First-principles data

According to PBE+D3(BJ), K2MgZnF6 (Fm-3m) has an electron effective mass of 0.53 m_e.

According to PET-OMat-S (machine-learned potential), monoclinic In₃P₂As (Cm) has a shear modulus (Hill average) of 28.84 GPa, a Young's modulus (Hill average) of 73.33 GPa, a Poisson's ratio (Hill average) of 0.271 and a Vickers hardness (empirical estimate) of 4.355 GPa.

At the vdW-DF-C09 level, an ultrathin sheet of monoclinic AlVSe₂Te₂ (Pm) (2L) shows a density of states within about 0.2 eV of the Fermi level of 0.484 states/eV per atom and a largest spin moment on one atom of 1.086 μB.

At the MACE-MPA-0 (machine-learned potential) level, monoclinic In₂Ga₃AlN₆ (Cm) shows a formation energy of -0.42 eV/atom.

At the r²SCAN+rVV10 level, a neutral Si monovacancy (site 3 of 3) in monoclinic ordered Ge₀.₇₅Si₀.₂₅ (Cm) (36-atom cell, Si-rich growth conditions) (remark: doubtful: it includes the strain energy of another functional's geometry) shows a formation energy of 3.34 eV.

According to DFT-LDA, an ultrathin sheet of rhombohedral MoSeTe (R3m) (2L) has a calculated smallest direct gap of 0.775 eV.

At the PET-OMat-S (machine-learned potential) level, orthorhombic Co₃Ag₃Sn₂ (Pmm2) shows a formation energy of 0.24 eV/atom.

At the DFT (PBEsol) level, a neutral In monovacancy (next to 2 Ag and 2 As) in orthorhombic Ag₂In₂AsBr (Pmn2₁) (supercell size: 24 atoms) shows a calculated gap between filled and empty levels of 0.000 eV.

At the DFT (PBEsol) level, orthorhombic yttrium manganite shows a magnetic moment of 0.80 μB/atom. Experimentally, YMnO3 (hexagonal, P63cm) has a saturation moment per atom of 0.04 μB (in a saturating field, average per Mn over oxygen-deficient strained film on Al2O3 with coexisting ferromagnetic and antiferromagnetic regions, SQUID magnetometry).

At the MACE-MPA-0 (machine-learned potential) level, a (0 0 1)-oriented monoclinic ordered Ta₀.₆Nb₀.₄ surface (C2/m) (thickness t = 10.3 Å) shows a surface energy of 2.26 J/m2.

According to MACE-MPA-0+D3(BJ) (machine-learned potential), orthorhombic Na₃TaNb₂O₉ (Amm2) has a formation energy of -2.68 eV/atom.

According to DFT (PBE), a (112̄0)-oriented trigonal ordered Sc₀.₅In₀.₂₅Al₀.₂₅N surface (P3m1) (thickness t = 5.2 Å) has an ionization potential of 4.41 eV.